{"formula": "tetragonal beryllium zinc sulfide (BeZn4S5)", "sg": "I-4m2", "case": "(100) surface, 7.4 Å film", "xc": "r2SCAN meta-GGA", "electron affinity χ [eV]": 3.0}
{"formula": "CsRb4F5", "sg": "C2/m", "case": "(100) surface, 11.6 Å film", "xc": "HSE06 hybrid DFT", "electron affinity χ [eV]": 1.0}
{"formula": "cubic cesium thorium chloride (Cs2ThCl6)", "sg": "Fm-3m", "case": "(111) surface, 18.5 Å film", "xc": "r2SCAN meta-GGA", "electron affinity χ [eV]": 2.1}
{"formula": "TaVO5", "sg": "P4/n", "case": "(100) surface, 13.6 Å film", "xc": "DFT (PBEsol)", "electron affinity χ [eV]": 5.6}
{"formula": "Zr3Se4Te2", "case": "2D slab", "xc": "HSE06 hybrid DFT", "electron affinity χ [eV]": 4.9}
{"formula": "orthorhombic HfSnGe2O8", "sg": "Cmmm", "case": "(010) surface, 9.9 Å film", "xc": "vdW-DF3-opt2", "electron affinity χ [eV]": 5.7}
{"formula": "orthorhombic barium cadmium oxide (BaCdO2)", "sg": "Pnma", "case": "(001) surface, 11.9 Å film", "xc": "HSE03", "electron affinity χ [eV]": 3.5}
{"formula": "tetragonal NiAlNO", "sg": "P4/nmm", "case": "(100) surface, 3.5 Å film", "xc": "HSE06 hybrid DFT", "electron affinity χ [eV]": 4.2}
{"formula": "tetragonal cerium disulfide", "sg": "P4/nmm", "case": "(100) surface, 16.0 Å film", "xc": "r2SCAN meta-GGA", "electron affinity χ [eV]": 6.3}
{"formula": "monoclinic tin germanide (SnGe5)", "sg": "P21/m", "case": "(010) surface, 6.2 Å film, hydrogen-capped", "xc": "vdW-DF2", "electron affinity χ [eV]": 4.1}
{"formula": "Pd3V2S8", "case": "sheet", "xc": "vdW-DF3-opt2", "electron affinity χ [eV]": 5.2}
{"formula": "trigonal calcium silver sulfide (CaAg2S2)", "sg": "P-3m1", "case": "(11-20) surface, 10.3 Å film", "xc": "r2SCAN meta-GGA", "electron affinity χ [eV]": 3.6}
{"formula": "orthorhombic Al5NP3As", "sg": "Imm2", "case": "(100) surface, 7.5 Å film", "xc": "DFT-LDA", "electron affinity χ [eV]": 4.3}
{"formula": "InGa5Te3Se3", "case": "2D slab", "xc": "PBEsol+D3", "remark": "doubtful", "electron affinity χ [eV]": 3.7}
{"formula": "monoclinic potassium sodium thallium oxide (KNaTl2O2)", "sg": "Cm", "case": "(010) surface, 7.1 Å film", "xc": "HSE06 hybrid DFT", "electron affinity χ [eV]": 2.0}
{"formula": "CaPb2Br6", "sg": "C2/m", "case": "sheet, 1 layer", "xc": "DFT-LDA", "electron affinity χ [eV]": 4.2}
{"formula": "rhombohedral KClF2", "sg": "R-3m", "case": "(11-20) surface, 6.5 Å film", "xc": "HSE06 hybrid DFT", "electron affinity χ [eV]": 2.1}
{"formula": "tetragonal magnesium mercury zinc telluride (MgHg2Zn2Te5)", "sg": "I-4m2", "case": "(100) surface, 6.7 Å film", "xc": "HSE06 hybrid DFT", "electron affinity χ [eV]": 3.8}
{"formula": "monoclinic rubidium lithium zinc oxide (RbLiZnO2)", "sg": "C2/m", "case": "(100) surface, 14.3 Å film", "xc": "DFT (PBEsol)", "electron affinity χ [eV]": 1.2}
{"formula": "Sc2Sb2STe5", "case": "2D slab", "xc": "optB88-vdW", "remark": "doubtful", "electron affinity χ [eV]": 4.4}
{"formula": "monoclinic ordered Hg0.5Zn0.5S", "sg": "Cm", "case": "(010) surface, 7.9 Å film", "xc": "HSE06 hybrid DFT", "electron affinity χ [eV]": 4.1}
{"formula": "monoclinic cesium ozonide", "sg": "P21/c", "case": "(001) surface, 7.7 Å film", "xc": "rVV10", "remark": "doubtful: the cells may differ in a second way, such as a distortion that only some of them made, so their differences needn't come from the stated change", "electron affinity χ [eV]": 3.5}
{"formula": "tetragonal beryllium mercury telluride (BeHg3Te4)", "sg": "I-42m", "case": "(100) surface, 9.4 Å film", "xc": "DFT (PBEsol)", "electron affinity χ [eV]": 4.7}
{"formula": "monoclinic cesium protactinium fluoride (Cs2PaF7)", "sg": "C2/c", "case": "(001) surface, 10.4 Å film", "xc": "HISS", "electron affinity χ [eV]": 2.8}
{"formula": "orthorhombic In2AlN2As", "sg": "Imm2", "case": "(100) surface, 9.2 Å film", "xc": "DFT-LDA", "electron affinity χ [eV]": 4.9}
{"formula": "tetragonal ordered Hg0.75Zn0.25Se", "sg": "I-42m", "case": "(100) surface, 9.0 Å film", "xc": "HSE06 hybrid DFT", "electron affinity χ [eV]": 5.0}
{"formula": "Hf2SnS5Se", "sg": "Cm", "case": "sheet, 1 layer", "xc": "r2SCAN+D3(BJ)", "electron affinity χ [eV]": 5.5}
{"formula": "rhombohedral barium hexafluorotitanate", "sg": "R-3m", "case": "(11-20) surface, 7.4 Å film", "xc": "r2SCAN meta-GGA", "electron affinity χ [eV]": 4.3}
{"formula": "monoclinic LaSbP2", "sg": "Cm", "case": "(010) surface, 11.9 Å film", "xc": "r2SCAN meta-GGA", "electron affinity χ [eV]": 4.2}
{"formula": "tetragonal ordered Ba0.25Sr0.75S", "sg": "P4/mmm", "case": "(110) surface, 9.1 Å film", "xc": "r2SCAN meta-GGA", "electron affinity χ [eV]": 1.7}
{"formula": "ZrTiNi2Ge2", "sg": "R3m", "case": "(11-20) surface, 8.1 Å film", "xc": "DFT (PBEsol)", "electron affinity χ [eV]": 3.9}
{"formula": "monoclinic barium tantalum oxide (Ba2Ta2O7)", "sg": "C2/m", "case": "(110) surface, 18.6 Å film", "xc": "DFT-LDA", "electron affinity χ [eV]": 2.6}